First-principles data

r2SCAN+rVV10 predicts that rhombohedral Rb3AuTe2 in R-3c, #167 has a hydrostatic pressure coefficient of the energy gap of 148 meV/GPa, a theoretical bandgap volume deformation potential αV of -2.22 eV, a theoretical direct-gap volume deformation potential aV of -1.75 eV and a B of 15.0 GPa.

r2SCAN gives Hf2ON2 in P1 an E_form of -2.40 eV atom⁻¹.

r2SCAN gives hexagonal CaMnAl9 in P6_3/mmc, #194 a per-atom electron population of the occupied Mn(3d) states of 6.2, an occupied Mn 3d band center relative to the Fermi level of -1.88 eV, a per-atom electron population of the occupied Al(3p) states of 2.2 and an occupied Al 3p band center relative to the Fermi level of -3.68 eV.

r2SCAN predicts that tetragonal ordered Ba0.8Sr0.2F2 in I4/m, #87 has a Sr–F nearest-neighbor distance of 2.55 Å and a Ba–F nearest-neighbor distance of 2.66 Å.